Relaxed structures from a DFT study of interstitial H near the interface of amorphous Al2O3 on SnO(001)

They can include metastable forms and reference structures, such as a clean host or a free molecule. Learned potentials proposed many of the starting structures, and made any amorphous part.

A periodic cell (Al50HO123Sn48, charge -1), relaxed in r2SCAN+rVV10:
222
Lattice="10.7281 0 0 0 10.7281 0 0 0 28.4067" pbc="T T T"
Sn 1.755 2.038 1.735
Sn 7.09 2.009 1.683
Sn 4.5 4.653 1.686
Sn 9.928 4.752 1.66
Sn 7.168 7.417 1.658
Sn 9.755 10.14 1.679
Sn 1.841 7.45 1.868
Sn 4.338 10.022 1.887
O 8.519 3.405 2.734
O 5.896 5.998 2.792
O 8.582 6.091 2.797
O 0.398 8.81 2.84
O 5.695 0.631 2.862
O 0.341 0.748 2.877
O 8.367 0.74 2.91
O 5.833 3.315 2.918
O 0.464 3.43 2.926
O 3.154 3.351 2.909
O 3.214 6.037 2.854
O 0.549 6.121 2.899
O 5.765 8.676 2.87
O 8.454 8.776 2.869
O 3.004 0.677 2.969
O 3.079 8.697 3.139
Sn 9.771 2.088 4.007
Sn 7.222 4.706 3.955
Sn 9.821 7.432 4
Sn 7.108 10.074 4.032
Sn 4.446 2.021 4.07
Sn 1.835 4.705 4.053
Sn 4.543 7.302 4.071
Sn 1.655 10.121 4.111
Sn 1.786 1.948 6.526
Sn 7.138 1.983 6.523
Sn 4.515 4.632 6.531
Sn 9.874 4.655 6.507
Sn 1.841 7.314 6.521
Sn 7.204 7.353 6.526
Sn 4.483 10.002 6.532
Sn 9.835 10.011 6.527
O 8.475 0.645 7.637
O 3.143 3.28 7.642
O 8.507 3.328 7.63
O 5.877 5.997 7.645
O 8.557 6.006 7.643
O 0.479 8.652 7.642
O 0.44 0.602 7.675
O 3.114 0.598 7.653
O 5.795 0.628 7.669
O 0.455 3.291 7.669
O 5.825 3.311 7.718
O 0.518 5.971 7.657
O 3.191 5.96 7.669
O 3.173 8.638 7.675
O 5.852 8.684 7.678
O 8.534 8.681 7.702
Sn 4.465 1.949 8.833
Sn 9.831 1.962 8.804
Sn 1.827 4.622 8.812
Sn 7.202 4.662 8.818
Sn 4.525 7.313 8.824
Sn 9.89 7.317 8.821
Sn 1.803 9.98 8.82
Sn 7.175 10.028 8.833
Sn 1.805 1.777 11.25
Sn 9.829 4.479 11.255
Sn 4.575 4.611 11.289
Sn 1.956 7.25 11.303
Sn 9.859 9.97 11.286
Sn 7.171 1.9 11.367
Sn 7.209 7.391 11.372
Sn 4.589 9.958 11.44
O 8.656 0.685 12.234
O 3.136 3.193 12.264
O 0.435 3.116 12.376
O 0.515 5.802 12.35
O 8.552 5.923 12.386
O 5.891 5.99 12.445
O 8.722 8.541 12.41
O 0.538 0.436 12.46
O 3.195 0.543 12.471
O 5.789 3.334 12.543
O 8.464 3.288 12.484
O 3.2 5.877 12.469
O 0.635 8.476 12.491
O 3.278 8.572 12.51
O 5.882 0.659 12.65
O 5.936 8.655 12.671
Sn 9.944 7.196 13.338
Sn 1.854 4.434 13.469
Sn 9.841 1.812 13.586
Sn 7.185 4.628 13.639
Sn 4.42 1.977 13.676
Sn 4.535 7.221 13.725
Sn 1.881 9.922 13.677
Sn 6.711 10.033 14.121
H 4.965 10.078 14.812
O 10.438 4.518 15.615
Al 10.371 6.48 15.849
O 1.478 6.199 16.051
O 3.065 8.714 16.439
Al 1.341 4.47 16.491
O 0.087 8.148 16.661
O 8.922 6.026 16.919
Al 1.851 7.65 16.942
O 2.575 3.452 17.033
Al 9.504 4.351 17.096
O 8.881 0.015 17.315
O 0.558 1.569 17.316
Al 3.87 9.745 17.535
O 8.616 2.932 17.578
Al 9.867 9.26 17.621
O 5.788 4.001 17.679
Al 2.184 1.964 17.8
O 3.385 0.659 17.884
Al 9.687 1.492 17.871
O 0.263 4.65 18.049
O 8.309 8.509 17.971
O 5.653 9.367 17.968
Al 7.329 10.176 18.171
Al 6.949 2.942 18.372
Al 8.353 6.816 18.382
O 4.373 6.631 18.493
O 6.696 1.198 18.696
O 1.723 7.053 18.651
O 6.755 6.609 18.93
Al 5.727 5.117 19.016
Al 5.519 7.873 18.97
O 3.08 9.269 19.095
O 10.71 9.398 19.198
Al 0.488 5.862 19.351
O 9.576 1.21 19.598
O 9.452 6.153 19.589
O 2.207 1.902 19.672
Al 3.223 6.115 19.686
Al 3.027 0.234 19.793
O 7.083 4.049 19.801
Al 1.582 8.54 19.913
O 7.673 10.084 19.964
O 1.882 4.97 20.19
O 4.56 5.105 20.439
Al 9.535 10.052 20.435
Al 6.425 0.747 20.461
O 4.563 0.547 20.65
O 5.673 8.365 20.704
Al 2.093 3.264 20.799
O 0.538 7.246 20.777
O 2.987 7.311 21.033
Al 9.977 1.999 21.067
O 1.888 9.959 21.076
O 8.937 8.443 21.304
O 6.239 2.264 21.423
Al 9.417 6.657 21.358
Al 7.221 8.972 21.525
O 0.57 3.021 21.597
Al 7.242 3.856 21.567
O 10.056 0.373 21.825
O 3.551 3.129 21.809
O 8.843 3.119 21.831
O 7.863 5.774 21.897
Al 4.448 7.885 21.907
Al 4.617 1.756 21.963
Al 1.479 6.398 22.074
O 6.854 10.648 22.103
Al 4.332 4.806 22.226
O 10.575 5.555 22.354
O 4.981 6.459 22.736
Al 2.088 9.45 22.735
Al 10.105 3.873 22.927
O 2.621 5.254 22.904
O 6.011 4.288 23.011
O 3.849 9.18 22.962
Al 6.725 6.312 23.142
O 6.907 8.204 23.093
O 1.485 7.816 23.231
Al 10.503 0.543 23.535
Al 7.389 0.571 23.613
O 4.385 1.04 23.556
O 1.361 10.581 23.843
O 10.492 2.261 23.933
O 7.291 2.229 24.124
O 8.954 10.643 24.126
O 9.114 4.363 24.347
Al 4.663 9.938 24.356
O 3.995 3.636 24.65
Al 2.652 4.788 24.634
Al 5.863 3.315 24.672
O 7.146 6.588 24.848
O 6.415 10.358 24.819
Al 1.445 7.412 24.94
Al 6.932 8.401 24.899
Al 3.733 1.79 25.096
O 1.071 4.26 25.208
O 5.134 8.363 25.249
Al 8.387 2.943 25.428
O 2.886 6.401 25.413
O 10.668 6.683 25.463
Al 0.485 2.501 25.582
O 3.604 10.574 25.639
O 2.095 1.796 25.702
Al 10.086 4.988 25.706
O 1.431 8.873 25.824
Al 1.687 10.688 25.823
O 5.296 1.996 25.886
O 6.98 3.983 25.901
Al 9.099 10.557 25.916
O 10.694 0.55 25.984
O 8.471 8.82 26.025
Al 7.063 5.667 26.35
Al 4.319 7.17 26.299
Al 6.323 0.701 26.42
O 8.026 1.146 26.417
O 9.85 3.281 26.456
Al 9.59 7.51 26.677
O 8.769 5.932 26.86
O 5.543 6.178 26.989
O 3.432 8.203 27.438
Al 3.891 9.957 27.411
Al 1.603 8.644 27.623
O 5.543 10.449 27.575
O 2.134 10.368 27.698
O 10.676 8.107 27.889

A periodic cell (Al50HO123Sn48, charge -1), relaxed in r2SCAN+rVV10:
222
Lattice="10.7281 0 0 0 10.7281 0 0 0 28.4067" pbc="T T T"
Sn 7.153 1.991 1.704
Sn 4.598 4.663 1.71
Sn 10.02 4.742 1.681
Sn 7.211 7.397 1.682
Sn 9.762 10.127 1.701
Sn 1.818 2.051 1.756
Sn 1.875 7.465 1.875
Sn 4.34 10.032 1.885
O 8.621 3.379 2.739
O 3.295 6.066 2.842
O 8.664 6.067 2.803
O 5.765 8.671 2.849
O 5.714 0.626 2.865
O 0.367 0.753 2.857
O 3.255 3.375 2.923
O 5.981 5.991 2.859
O 0.626 6.121 2.937
O 8.456 8.746 2.912
O 0.4 8.812 2.858
O 3.028 0.702 3.018
O 8.39 0.716 2.967
O 5.936 3.306 2.951
O 0.563 3.433 2.973
O 3.079 8.717 3.17
Sn 9.835 2.076 4.026
Sn 7.32 4.686 3.98
Sn 9.867 7.419 4.023
Sn 7.108 10.055 4.049
Sn 4.51 2.026 4.089
Sn 1.93 4.724 4.072
Sn 4.582 7.319 4.084
Sn 1.669 10.131 4.127
Sn 1.846 1.979 6.581
Sn 7.204 1.955 6.565
Sn 10.008 4.629 6.564
Sn 4.64 4.654 6.575
Sn 1.921 7.343 6.574
Sn 7.283 7.32 6.563
Sn 4.473 10.021 6.577
Sn 9.838 9.989 6.567
O 5.868 8.674 7.638
O 0.438 0.613 7.666
O 5.795 0.624 7.695
O 8.474 0.596 7.726
O 3.261 3.325 7.675
O 8.629 3.275 7.659
O 0.653 5.976 7.709
O 3.33 6.011 7.702
O 6.012 5.983 7.731
O 8.69 5.963 7.684
O 0.494 8.66 7.668
O 3.115 0.644 7.752
O 0.573 3.295 7.788
O 5.945 3.305 7.762
O 8.553 8.636 7.782
O 3.187 8.685 7.789
Sn 9.89 1.932 8.858
Sn 4.533 1.973 8.88
Sn 7.33 4.63 8.863
Sn 1.961 4.653 8.873
Sn 4.614 7.338 8.869
Sn 9.969 7.301 8.866
Sn 1.798 10.011 8.876
Sn 7.163 9.994 8.864
Sn 10.067 4.418 11.327
Sn 7.281 7.296 11.319
Sn 1.87 1.85 11.389
Sn 7.218 1.882 11.4
Sn 4.719 4.657 11.41
Sn 2.099 7.301 11.437
Sn 9.889 9.926 11.361
Sn 4.492 10.009 11.448
O 3.32 3.277 12.4
O 0.752 5.839 12.421
O 8.782 5.815 12.37
O 5.986 8.717 12.354
O 8.452 0.434 12.457
O 0.442 0.503 12.452
O 8.665 3.15 12.495
O 6.127 5.973 12.542
O 0.574 8.523 12.482
O 3.119 0.627 12.639
O 5.791 0.636 12.572
O 0.615 3.151 12.612
O 5.983 3.309 12.598
O 3.438 5.986 12.64
O 8.633 8.48 12.601
O 3.266 8.669 12.726
Sn 10.037 7.119 13.403
Sn 4.538 1.98 13.738
Sn 2.051 4.532 13.65
Sn 7.4 4.584 13.676
Sn 7.203 9.927 13.669
Sn 9.948 1.872 13.764
Sn 1.811 9.969 13.811
Sn 4.723 7.325 13.853
O 10.441 4.146 15.564
H 3.742 6.027 15.939
Al 10.422 6.908 15.986
O 1.312 6.233 16.201
O 10.526 8.564 16.344
O 3.2 8.646 16.357
Al 1.214 4.446 16.5
O 8.99 6.112 16.845
Al 2.851 7.021 16.9
Al 9.454 4.375 16.97
O 2.473 3.463 17.078
O 8.702 0.122 17.304
O 0.473 1.486 17.312
O 8.524 2.988 17.529
Al 3.758 9.757 17.525
Al 9.731 9.403 17.559
O 5.72 3.99 17.671
Al 9.594 1.556 17.847
Al 2.076 1.957 17.796
O 3.296 0.674 17.85
O 8.194 8.572 17.982
O 5.559 9.42 17.969
O 0.139 4.603 18.05
Al 7.213 10.229 18.171
Al 6.896 2.932 18.341
Al 8.282 6.863 18.305
O 4.157 6.813 18.378
O 1.713 6.991 18.608
O 6.579 1.224 18.701
O 6.635 6.593 18.773
Al 5.454 7.905 18.914
Al 5.739 5.054 19.029
O 2.966 9.292 19.057
O 10.588 9.429 19.145
Al 0.416 5.864 19.28
O 9.36 6.197 19.53
O 9.48 1.266 19.573
O 2.107 1.897 19.668
Al 3.114 6.163 19.667
Al 2.922 0.235 19.786
O 7.039 4.034 19.796
Al 1.443 8.556 19.767
O 7.586 10.128 19.967
O 1.804 4.978 20.192
O 4.513 5.2 20.353
Al 9.449 10.07 20.405
Al 6.331 0.763 20.457
O 4.465 0.563 20.639
O 0.465 7.26 20.707
O 5.615 8.345 20.659
Al 2.011 3.277 20.773
Al 9.907 2.022 21.045
O 2.927 7.306 21.041
O 1.775 9.952 21.02
Al 9.35 6.678 21.302
O 8.86 8.463 21.277
O 6.164 2.277 21.419
Al 7.148 8.991 21.5
O 0.508 3.024 21.607
Al 7.181 3.859 21.57
O 3.506 3.18 21.738
O 9.967 0.393 21.795
O 8.78 3.136 21.823
Al 4.532 1.782 21.94
O 7.79 5.791 21.858
Al 4.381 7.901 21.877
Al 1.413 6.413 22.013
O 6.737 10.651 22.1
Al 4.265 4.85 22.172
O 10.503 5.577 22.309
O 4.922 6.478 22.707
Al 1.996 9.447 22.675
Al 10.045 3.897 22.904
O 2.557 5.272 22.87
O 3.767 9.2 22.921
O 5.937 4.308 22.981
Al 6.665 6.33 23.113
O 6.835 8.219 23.068
O 1.394 7.822 23.192
Al 10.421 0.551 23.5
O 4.296 1.066 23.531
Al 7.308 0.584 23.59
O 1.28 10.582 23.802
O 10.395 2.265 23.922
O 7.214 2.245 24.097
O 8.872 10.649 24.099
O 9.044 4.386 24.32
Al 4.583 9.956 24.314
Al 5.786 3.332 24.647
O 3.918 3.648 24.629
Al 2.579 4.804 24.594
O 7.08 6.605 24.822
O 6.334 10.374 24.801
Al 1.367 7.425 24.899
Al 6.858 8.416 24.873
Al 3.657 1.81 25.074
O 0.996 4.27 25.165
O 5.056 8.378 25.214
Al 8.32 2.96 25.391
O 2.81 6.415 25.381
O 10.597 6.696 25.444
Al 0.408 2.511 25.555
O 3.527 10.586 25.606
O 2.016 1.804 25.673
Al 10.015 5.003 25.681
O 1.358 8.882 25.794
Al 1.609 10.696 25.781
O 5.22 2.011 25.863
O 6.91 3.999 25.871
Al 9.022 10.569 25.887
O 10.62 0.553 25.965
O 8.401 8.832 26.012
Al 6.994 5.683 26.323
Al 4.245 7.182 26.263
Al 6.247 0.715 26.395
O 7.95 1.157 26.392
O 9.778 3.298 26.431
Al 9.525 7.521 26.664
O 8.698 5.945 26.845
O 5.472 6.197 26.958
O 3.363 8.215 27.41
Al 3.816 9.97 27.364
Al 1.538 8.656 27.588
O 5.46 10.475 27.559
O 2.068 10.377 27.673
O 10.625 8.1 27.879

A periodic cell (Al50HO123Sn48, charge +1), relaxed in r2SCAN+rVV10:
222
Lattice="10.7281 0 0 0 10.7281 0 0 0 28.4067" pbc="T T T"
Sn 9.979 4.746 1.637
Sn 7.169 7.397 1.639
Sn 1.785 2.036 1.713
Sn 7.117 1.983 1.665
Sn 4.549 4.636 1.662
Sn 9.732 10.131 1.66
Sn 1.841 7.449 1.862
Sn 4.317 10.009 1.883
O 8.577 3.385 2.693
O 5.69 0.606 2.841
O 0.34 0.749 2.833
O 3.244 6.037 2.807
O 5.931 5.973 2.803
O 8.616 6.072 2.767
O 5.737 8.65 2.843
O 0.37 8.811 2.824
O 8.362 0.723 2.933
O 3.212 3.349 2.895
O 5.891 3.287 2.913
O 0.52 3.431 2.922
O 0.579 6.122 2.914
O 8.427 8.756 2.862
O 3.001 0.676 2.982
O 3.051 8.692 3.151
Sn 7.275 4.68 3.925
Sn 4.476 2.009 4.048
Sn 9.799 2.082 3.977
Sn 1.886 4.703 4.027
Sn 4.549 7.281 4.045
Sn 9.821 7.423 3.977
Sn 7.089 10.051 4.012
Sn 1.631 10.122 4.087
Sn 7.172 1.944 6.487
Sn 1.809 1.952 6.493
Sn 4.587 4.61 6.488
Sn 9.947 4.64 6.479
Sn 1.849 7.316 6.488
Sn 7.216 7.31 6.484
Sn 4.439 9.977 6.493
Sn 9.796 10.002 6.49
O 0.411 0.612 7.623
O 5.771 0.583 7.62
O 3.219 3.274 7.615
O 8.586 3.291 7.593
O 3.253 5.956 7.612
O 8.615 5.974 7.62
O 5.808 8.635 7.614
O 0.437 8.662 7.604
O 3.087 0.594 7.666
O 8.45 0.613 7.683
O 0.53 3.296 7.691
O 5.903 3.269 7.706
O 0.577 5.979 7.672
O 5.938 5.952 7.662
O 3.13 8.635 7.706
O 8.492 8.651 7.692
Sn 4.496 1.925 8.782
Sn 9.856 1.947 8.774
Sn 1.906 4.623 8.773
Sn 7.275 4.619 8.776
Sn 4.538 7.288 8.773
Sn 9.899 7.309 8.778
Sn 1.759 9.984 8.777
Sn 7.124 9.982 8.783
Sn 1.85 1.855 11.21
Sn 4.664 4.549 11.231
Sn 9.975 4.473 11.23
Sn 1.946 7.205 11.199
Sn 7.195 1.883 11.298
Sn 7.211 7.258 11.25
Sn 4.502 9.944 11.253
Sn 9.802 9.95 11.251
O 3.277 3.186 12.277
O 3.311 5.884 12.35
O 8.667 5.882 12.346
O 0.437 0.488 12.389
O 3.103 0.529 12.423
O 5.794 0.556 12.442
O 0.579 3.167 12.448
O 8.624 3.201 12.413
O 0.63 5.865 12.397
O 0.474 8.545 12.353
O 3.166 8.571 12.414
O 5.86 8.614 12.394
O 8.464 0.506 12.46
O 5.939 3.247 12.512
O 5.992 5.924 12.452
O 8.547 8.541 12.528
Sn 9.952 7.186 13.337
Sn 1.999 4.484 13.494
Sn 1.795 9.92 13.477
Sn 4.502 1.898 13.608
Sn 9.907 1.87 13.615
Sn 7.304 4.559 13.606
Sn 4.57 7.226 13.569
Sn 7.135 9.938 13.609
O 10.493 4.583 15.632
H 2.68 9.364 15.676
Al 10.402 6.534 15.881
O 1.522 6.267 16.108
O 3.034 8.862 16.452
Al 1.354 4.541 16.581
O 0.116 8.217 16.686
O 8.925 6.068 16.913
O 2.605 3.568 17.126
Al 9.508 4.385 17.088
Al 1.855 7.675 17.057
O 8.892 0.037 17.334
O 3.515 0.821 17.315
O 0.599 1.627 17.289
O 8.648 2.943 17.562
Al 3.902 9.948 17.641
Al 2.276 1.971 17.694
O 5.84 3.983 17.713
Al 9.842 9.273 17.672
Al 9.742 1.51 17.879
O 8.267 8.528 17.986
O 5.629 9.447 18.009
O 0.233 4.715 18.08
Al 7.329 10.224 18.202
Al 7.006 2.911 18.38
Al 8.298 6.828 18.378
O 4.112 7.041 18.406
O 6.688 1.203 18.73
O 1.609 7.149 18.718
O 6.652 6.588 18.832
Al 5.499 7.915 18.956
O 2.843 9.569 19.029
Al 5.841 5.014 19.097
O 10.649 9.412 19.261
Al 0.431 5.896 19.413
O 9.581 1.239 19.601
O 2.276 1.865 19.601
Al 3.2 6.232 19.649
O 9.388 6.199 19.611
O 7.149 4.017 19.843
Al 1.489 8.586 19.974
O 7.659 10.103 19.994
Al 2.878 0.248 20.118
O 1.896 5.025 20.155
O 4.567 5.239 20.344
Al 6.403 0.752 20.501
Al 9.485 10.067 20.492
O 4.515 0.558 20.714
Al 2.104 3.293 20.702
O 5.656 8.391 20.694
O 0.485 7.259 20.839
O 2.95 7.413 21.013
Al 9.982 2.013 21.079
O 1.821 9.953 21.2
O 6.235 2.277 21.436
Al 9.374 6.67 21.401
O 8.898 8.457 21.353
O 0.604 3.02 21.53
Al 7.258 3.85 21.635
Al 7.189 8.986 21.564
O 3.577 3.191 21.706
O 10.037 0.391 21.849
O 8.859 3.121 21.865
O 7.828 5.781 21.92
Al 4.427 7.929 21.91
Al 4.616 1.813 22.004
Al 1.439 6.401 22.116
O 6.819 10.66 22.131
Al 4.312 4.853 22.18
O 10.55 5.54 22.364
O 4.952 6.482 22.699
O 2.615 5.271 22.888
Al 2.055 9.42 22.855
Al 10.104 3.873 22.972
O 5.967 4.306 23.003
O 3.824 9.199 22.992
O 6.85 8.214 23.116
Al 6.683 6.324 23.163
O 1.455 7.793 23.288
Al 7.35 0.59 23.645
Al 10.474 0.557 23.57
O 4.34 1.08 23.573
O 10.518 2.28 23.918
O 1.327 10.59 23.896
O 7.246 2.256 24.13
O 8.916 10.667 24.144
O 9.074 4.363 24.362
Al 4.634 9.948 24.398
Al 2.626 4.799 24.63
Al 5.815 3.329 24.697
O 3.957 3.639 24.652
O 6.377 10.376 24.844
O 7.1 6.594 24.866
Al 6.893 8.409 24.93
Al 1.408 7.403 25.004
Al 3.693 1.803 25.131
O 1.03 4.282 25.179
O 5.097 8.372 25.274
O 2.859 6.398 25.434
Al 8.336 2.955 25.463
O 10.621 6.692 25.498
Al 0.46 2.524 25.592
O 2.061 1.817 25.747
Al 10.037 5 25.725
O 3.566 10.593 25.663
O 5.258 2.012 25.911
O 6.934 3.999 25.919
O 1.394 8.883 25.853
Al 9.058 10.572 25.938
Al 1.645 10.707 25.868
O 10.651 0.573 25.99
O 8.428 8.834 26.044
Al 4.282 7.18 26.33
O 7.986 1.173 26.423
Al 7.019 5.68 26.377
Al 6.284 0.721 26.453
O 9.82 3.293 26.464
Al 9.543 7.522 26.711
O 8.723 5.94 26.884
O 5.506 6.194 27.021
Al 3.852 9.97 27.441
O 3.392 8.216 27.456
O 5.508 10.458 27.598
Al 1.563 8.655 27.655
O 2.092 10.381 27.724
O 10.631 8.126 27.917

A periodic cell (Al50HO123Sn48, charge -1), relaxed in r2SCAN+rVV10:
222
Lattice="10.7281 0 0 0 10.7281 0 0 0 28.4067" pbc="T T T"
Sn 7.098 1.96 1.716
Sn 4.547 4.663 1.719
Sn 9.96 4.693 1.687
Sn 7.161 7.365 1.692
Sn 9.704 10.082 1.705
Sn 1.76 2.03 1.756
Sn 1.833 7.442 1.868
Sn 4.298 10.036 1.891
O 0.311 0.71 2.848
O 8.563 3.327 2.755
O 8.614 6.014 2.814
O 5.717 8.662 2.838
O 5.659 0.62 2.897
O 5.875 3.299 2.943
O 3.196 3.372 2.91
O 5.931 5.984 2.888
O 0.581 6.082 2.916
O 3.248 6.063 2.864
O 8.409 8.697 2.927
O 0.352 8.767 2.854
O 2.973 0.699 3.026
O 8.334 0.664 2.969
O 0.503 3.392 2.984
O 3.034 8.721 3.154
Sn 9.782 2.028 4.033
Sn 7.265 4.655 3.994
Sn 9.822 7.374 4.025
Sn 4.449 2.026 4.095
Sn 1.872 4.701 4.072
Sn 4.532 7.32 4.092
Sn 7.056 10.02 4.062
Sn 1.614 10.106 4.124
Sn 1.789 1.94 6.589
Sn 7.145 1.904 6.585
Sn 9.939 4.566 6.566
Sn 4.58 4.659 6.582
Sn 1.839 7.313 6.575
Sn 7.196 7.28 6.577
Sn 9.757 9.931 6.588
Sn 4.401 10.029 6.59
O 3.205 3.324 7.646
O 5.781 8.66 7.62
O 0.373 0.552 7.673
O 5.726 0.612 7.745
O 8.579 3.202 7.667
O 5.896 3.298 7.737
O 0.575 5.922 7.711
O 8.611 5.893 7.681
O 3.253 6.013 7.717
O 0.405 8.598 7.686
O 8.404 0.528 7.765
O 3.047 0.643 7.802
O 0.516 3.235 7.79
O 5.936 5.98 7.792
O 8.463 8.569 7.799
O 3.099 8.689 7.758
Sn 9.834 1.874 8.872
Sn 4.469 1.988 8.895
Sn 1.894 4.62 8.871
Sn 7.267 4.585 8.876
Sn 9.885 7.235 8.87
Sn 4.525 7.343 8.881
Sn 7.079 9.941 8.896
Sn 1.72 9.972 8.89
Sn 9.995 4.311 11.325
Sn 4.662 4.607 11.393
Sn 1.999 7.246 11.414
Sn 7.122 7.247 11.389
Sn 9.778 9.875 11.382
Sn 1.926 1.795 11.491
Sn 7.078 1.802 11.555
Sn 4.428 10.084 11.707
O 3.168 3.375 12.211
O 8.676 5.718 12.352
O 0.664 5.75 12.433
O 0.421 8.424 12.419
O 0.38 0.392 12.495
O 8.643 3.017 12.486
O 6.014 3.387 12.485
O 8.415 0.34 12.625
O 0.563 3.051 12.604
O 3.348 6.004 12.612
O 8.498 8.39 12.61
O 5.825 8.679 12.56
O 6.02 6.016 12.707
O 3.104 8.686 12.734
O 5.772 0.585 13.014
O 3.03 0.649 13.056
Sn 9.927 7.04 13.356
Sn 2.031 4.443 13.581
Sn 9.886 1.757 13.738
Sn 7.308 4.517 13.691
Sn 4.588 7.271 13.867
Sn 7.189 9.812 13.859
Sn 1.635 9.867 13.865
Sn 4.459 1.61 14.398
O 10.447 4.527 15.607
H 4.538 10.709 15.605
Al 10.368 6.494 15.873
O 1.471 6.228 16.048
O 3.018 8.751 16.341
Al 1.34 4.501 16.498
O 0.067 8.161 16.652
O 8.895 6.039 16.896
Al 1.846 7.686 16.932
O 2.581 3.52 17.095
Al 9.489 4.368 17.076
O 8.868 0.042 17.267
O 0.518 1.678 17.28
Al 3.897 9.883 17.311
O 8.582 2.961 17.543
O 5.765 4.041 17.622
Al 9.846 9.283 17.597
Al 9.652 1.525 17.837
Al 2.132 2.035 17.833
O 3.314 0.725 17.868
O 8.29 8.537 17.931
O 5.637 9.413 17.903
O 0.235 4.692 18.038
Al 7.303 10.197 18.118
Al 6.916 2.983 18.332
Al 8.302 6.846 18.349
O 4.325 6.638 18.435
O 6.674 1.237 18.646
O 1.701 7.073 18.624
O 6.692 6.673 18.874
Al 5.426 7.935 18.906
Al 5.684 5.168 18.955
O 3.086 9.292 18.972
O 10.695 9.437 19.162
Al 0.448 5.906 19.336
O 9.551 1.242 19.562
Al 3.187 6.131 19.644
O 9.409 6.196 19.559
Al 3.025 0.241 19.712
O 2.161 1.927 19.679
O 7.047 4.1 19.751
Al 1.596 8.57 19.853
O 7.648 10.118 19.916
O 1.841 5.006 20.184
Al 6.402 0.781 20.408
O 4.526 5.13 20.394
Al 9.511 10.081 20.396
O 4.546 0.578 20.594
O 0.512 7.287 20.735
O 5.632 8.406 20.652
Al 2.061 3.296 20.791
Al 9.952 2.03 21.031
O 2.965 7.347 20.98
O 1.902 9.976 21.011
Al 9.383 6.699 21.324
O 8.905 8.481 21.269
O 6.212 2.3 21.372
Al 7.21 3.894 21.516
Al 7.184 9.006 21.473
O 0.536 3.056 21.585
O 10.039 0.402 21.785
O 3.528 3.16 21.784
O 8.811 3.154 21.784
Al 4.591 1.781 21.912
O 7.832 5.81 21.858
Al 4.421 7.918 21.86
Al 1.45 6.426 22.025
O 6.827 10.683 22.057
Al 4.306 4.838 22.183
O 10.542 5.593 22.314
O 4.95 6.491 22.69
Al 2.066 9.481 22.68
Al 10.069 3.91 22.884
O 2.593 5.288 22.865
O 3.823 9.207 22.923
O 5.984 4.321 22.971
O 6.869 8.238 23.048
Al 6.693 6.344 23.1
O 1.461 7.848 23.183
Al 10.472 0.571 23.496
O 4.361 1.068 23.511
Al 7.36 0.6 23.569
O 1.335 10.61 23.792
O 10.443 2.288 23.902
O 7.265 2.258 24.083
O 8.922 10.667 24.083
O 9.085 4.399 24.308
Al 4.637 9.969 24.311
Al 5.837 3.346 24.629
O 3.968 3.668 24.613
Al 2.625 4.82 24.593
O 7.12 6.621 24.806
O 6.388 10.388 24.781
Al 1.42 7.444 24.891
Al 6.904 8.432 24.855
Al 3.707 1.823 25.048
O 1.044 4.289 25.166
O 5.107 8.396 25.215
Al 8.364 2.974 25.381
O 2.859 6.433 25.375
O 10.644 6.715 25.421
Al 0.456 2.532 25.539
O 3.576 10.604 25.595
O 2.066 1.825 25.652
Al 10.06 5.019 25.665
O 5.268 2.024 25.843
O 1.406 8.903 25.779
Al 1.659 10.718 25.771
O 10.666 0.573 25.941
O 6.955 4.013 25.859
Al 9.068 10.585 25.872
O 8.447 8.848 25.99
Al 7.039 5.698 26.308
Al 4.292 7.2 26.262
Al 6.293 0.73 26.383
O 7.997 1.172 26.381
O 9.823 3.313 26.416
Al 9.571 7.539 26.64
O 8.745 5.963 26.823
O 5.518 6.21 26.949
O 3.403 8.234 27.407
Al 3.86 9.991 27.361
O 5.505 10.491 27.547
Al 1.58 8.677 27.574
O 2.107 10.399 27.656
O 10.665 8.123 27.855
